DFT results

ordered ZrI1.5Cl0.5 (space group Cm) by r²SCAN (remark: or more) -> largest principal value of the conduction-band effective mass tensor 50 m_e